DFT results

## O vacancy with added Cl near the amorphous HfO2/amorphous SiO2 interface, 2.7 angstroms inside the HfO2 (amorphous) from interface 1
HISS results
remark: one site in one model; the same calculation in HSE06 missed its lab check
transition level above valence band of amorphous HfO2 (+1/0): 5.14 eV